{"compound": "WZ indium phosphide(101̄0) slab", "system": "14.5 Å slab", "expt.": "InP (F-43m): ionisation energy = 5.85 eV", "method": "GGA-PBEsol", "E_vac − E_VBM [eV]": 5.17}